Computed values

LDA run on double perovskite Sr2AlTaO6 (space group Fm-3m), Pd substituting for Ta, 1 in 4 (remark: doubtful: the moment doesn't fit the electron count, so bands are partly filled on this k-mesh) finished: total spin moment per cell = 0.518 μB, highest spin magnetic moment among all atomic sites = 0.109 μB
PBEsol run on Pb2SrTe3 (space group C2/m, no. 12), In_Pb center, 1-in-10 replacement finished: calculated largest spacing between adjacent energy levels near the Fermi level = 0.656 eV, calculated HOMO-LUMO gap = 0.000 eV
LDA run on ordered Ti2In0.5Ga0.5 (space group C2/m, no. 12) finished: density of states within about 0.2 eV of the Fermi energy = 0.891 states/eV per atom
HSE06 run on AgYSrSe3 (space group P2_1/m, no. 11), (100) surface, thickness t = 8.0 Å finished: ionization potential (IP) = 6.0 eV
PBEsol run on CrAgTe2 (space group R-3m, no. 166) finished: lowest optical phonon frequency at Γ (imaginary shown as negative) = 43.67 cm-1
PBEsol run on PdMgCa, (100) film, ~14 Å thick finished: density of states within about 0.2 eV of the Fermi energy = 0.409 states/eV per atom
PBEsol run on Y2CS (space group P6_3/mmc, no. 194), As_C center, 1-in-8 replacement finished: substitution energy E_sub = -1.5 eV
PBEsol run on RhBiF6 (space group R-3, no. 148), Co_Rh center, 1-in-4 replacement finished: total spin moment per cell = 3.985 μB, highest spin magnetic moment among all atomic sites = 2.968 μB
SevenNet-l3i5 (machine-learned potential) run on Cu3Ir (space group P6_3/mmc, no. 194) finished: volume = 13 Å³ per atom
HISS+SOC run on ordered Hg0.75Zn0.25S (space group Cm, no. 8), (010) surface, thickness t = 8.1 Å finished: electron affinity (EA) = 4.3 eV
HSE06 run on Pt2TaMg, (110) film, about 12 Å thick, with zinc in place of the outermost magnesium finished: density of states within about 0.2 eV of the Fermi energy = 0.470 states/eV per atom
MS0 run on SnZrSSe3 (space group Pm, no. 6), sheet, 1 ML finished: electron effective mass = 0.66 m_e
HISS+SOC run on barium hexafluorosilicate (space group Fm-3m, no. 225), (001) surface, thickness t = 12.8 Å (remark: doubtful: it includes the strain energy of another functional's geometry) finished: surface energy per unit area = 0.3 J m⁻²
HSE06 run on chalcopyrite silver aluminum telluride, Fe_Al center, 1-in-8 replacement finished: calculated HOMO-LUMO gap = 1.113 eV, total spin moment per cell = 5 μB, highest spin magnetic moment among all atomic sites = 3.844 μB
SevenNet-0 (machine-learned potential) run on Pb2Sn4CdHgTe8 (space group Fmmm) finished: incompressibility = 37 GPa
HSE06 run on Ga2BAs2Sb (space group Imm2) finished: unit-cell parameter a = 3.895 angstrom, lattice constant b = 11.63 angstrom, c-axis lattice parameter = 5.593 angstrom, mass density = 5.532 g cm⁻³, mean NN distance = 2.246 angstrom, shortest nearest-neighbor distance = 2.084 angstrom
r2SCAN+rVV10 run on iridium monoboride (space group Cmcm, no. 63), Cu_Ir center, 1-in-16 replacement finished: density of states within about 0.4 eV of the Fermi energy = 0.199 states/eV per atom
HSE06 run on Sb2SeTe2, sheet finished: electron affinity (EA) = 4.5 eV
HSEsol run on YCo2Ge2 (space group P4/nmm), (100) surface, 6.0 Å film finished: density of states within about 0.2 eV of the Fermi energy = 0.313 states/eV per atom
r2SCAN+rVV10 run on Pb3O4 (space group Pbam), P substituting for O (3-fold site), 1 in 16 (remark: doubtful: the moment doesn't fit the electron count, so bands are partly filled on this k-mesh) finished: total spin moment per cell = 0.875 μB, highest spin magnetic moment among all atomic sites = 0.291 μB
HSE06 run on RhCa3Sr (space group P-1, no. 2), (001) surface, thickness t = 7.0 Å finished: work function Φ = 2.6 eV
SG4 run on K2NiF4-type dicalcium silicate (space group I4/mmm, no. 139), (100) surface, thickness t = 7.1 Å finished: ionization potential (IP) = 3.9 eV
mBEEF run on Al4Ag3AuSr2 (space group C222, no. 21), Si_Al center (site 2 of 3), 1-in-12 replacement (remark: doubtful: it includes the strain energy of another functional's geometry) finished: substitution energy E_sub = 0.5 eV
LDA run on Au2GeO3 (space group Cc, no. 9) (remark: doubtful: it relaxed to a cell whose proportions differ from the given one's by over 8%) finished: volume = 14 Å³ per atom
HSE06 run on Ir3Ca5O12 (space group P-62m, no. 189), Ga_Ca center (6-fold site), 1-in-10 replacement finished: substitution energy E_sub = 3.6 eV
HSE12s run on SrSeO4 (space group P21/c), (001) surface, 6.9 Å film finished: calculated Eg (direct) = 6.340 eV
MACE-MPA-0 (machine-learned potential) run on ordered In0.75Al0.25As0.5Sb0.5 (space group Fmm2, no. 42), neutral v_In center (site 2 of 2), 32-atom supercell, referenced to the pure elements finished: E_form = 1.5 eV
HLE17 run on aluminum chloride (space group R-3, no. 148), sheet, 3-layer finished: ionization potential (IP) = 9.8 eV
r2SCAN+rVV10 run on SnIn7Rh2Ca2 (space group Cm, no. 8), dopants far apart (remark: doubtful: the cell, or its vacuum, may be too small for this result) finished: pair interaction energy E_int (negative values indicate attraction) = 0.113 eV
rVV10 run on WNbS4 (space group P1, no. 1), neutral v_W center, 36-atom supercell, referenced to the pure elements finished: E_form = 5.2 eV
rVV10 run on V3WSeTe7 (space group Cm, no. 8), neutral Va_Te center (site 5 of 7), 36-atom supercell, referenced to the pure elements (remark: doubtful: it relaxed to a cell whose proportions differ from the given one's by over 8%) finished: E_form = 0.8 eV
r2SCAN run on ordered Hf0.5Zr0.5S0.5Se1.5 (space group P3m1, no. 156), I_S center (next to 3 Zr), 1-in-6 replacement (remark: doubtful: the moment doesn't fit the electron count, so bands are partly filled on this k-mesh) finished: calculated largest spacing between adjacent energy levels near the Fermi level = 0.341 eV, calculated HOMO-LUMO gap = 0.000 eV